DFT results

Within r2SCAN, zircon-type GdAsO₄ is found to have a D_calc of 6.04 g/cm3, a decomposition energy (negative if stable) of -198 meV/atom and a cohesive energy of the solid of 5.61 eV atom⁻¹.
Within r²SCAN+rVV10, In₃₁Bi₂₉O (Cm) is found to have a D_calc of 8.69 g/cm3, a decomposition energy (negative if stable) of 36 meV/atom, a cohesive energy of the solid of 2.66 eV atom⁻¹ and a N(EF) of 0.24 per eV per atom.
xifengite (Fe₅Si₃) was studied in r2SCAN, where its D_calc equals 6.62 g/cm3, its decomposition energy (negative if stable) equals 6 meV/atom, its cohesive energy of the solid equals 4.91 eV atom⁻¹ and its N(EF) equals 0.57 per eV per atom. As measured, it has a density of 6.55 g/cm³ (hexagonal).
Ti₃₃Ge₂Si₁₃ (F222) was studied in r2SCAN, where its D_calc equals 4.61 g/cm3, its decomposition energy (negative if stable) equals 40 meV/atom, its cohesive energy of the solid equals 5.27 eV atom⁻¹ and its N(EF) equals 0.57 per eV per atom.
Ag₂Nb₃O₉ (P1) was studied in r2SCAN, where its D_calc equals 6.00 g/cm3, its decomposition energy (negative if stable) equals 30 meV/atom, its cohesive energy of the solid equals 5.80 eV atom⁻¹ and its N(EF) equals 0.27 per eV per atom.
Within r²SCAN+rVV10, Ac₃SbTe₃ (P2₁3) is found to have a D_calc of 7.95 g/cm3, a decomposition energy (negative if stable) of -30 meV/atom and a cohesive energy of the solid of 4.95 eV atom⁻¹.
Within r2SCAN, Hf₄GaSn₂N₂ (P6₃/mmc) is found to have a D_calc of 10.76 g/cm3, a decomposition energy (negative if stable) of 132 meV/atom, a cohesive energy of the solid of 5.89 eV atom⁻¹ and a N(EF) of 0.39 per eV per atom.
Within r²SCAN+rVV10, Ca₂Sc₂O₅ (P3̄m1) is found to have a D_calc of 3.76 g/cm3, a decomposition energy (negative if stable) of 120 meV/atom and a cohesive energy of the solid of 6.54 eV atom⁻¹.
YRhTe (F4̄3m) was studied in r²SCAN+rVV10, where its D_calc equals 7.81 g/cm3, its decomposition energy (negative if stable) equals -50 meV/atom and its cohesive energy of the solid equals 5.47 eV atom⁻¹.
Within r2SCAN, CaMg₉Si₁₀As₂₀ (I4̄) is found to have a D_calc of 3.57 g/cm3, a decomposition energy (negative if stable) of 27 meV/atom and a cohesive energy of the solid of 3.47 eV atom⁻¹.
β-Li₃VO₄ was studied in r²SCAN+U, where its D_calc equals 2.69 g/cm3 and its decomposition energy (negative if stable) equals -152 meV/atom.
SrHf₁₂C₃N₁₂ (C2/m) was studied in r2SCAN, where its D_calc equals 10.48 g/cm3, its cohesive energy of the solid equals 7.35 eV atom⁻¹ and its N(EF) equals 0.089 per eV per atom.